Simulation summary

## rhombohedral Mg2SiGeO6 (R3, no. 146)
r2SCAN+rVV10 results
remark: doubtful: it includes the strain energy of another functional's geometry
energy of mixing from MgGeO3 and MgSiO3 in the R-3 structure: 6.215 meV/atom